{"compound": "rambergite (manganese monosulfide)", "method": "HSE06 hybrid DFT", "remark": "not the ground state", "highest spin moment of any atom [μ_B]": 4.517, "experimental value": "ordered moment 5 μB (wurtzite, for Mn)"}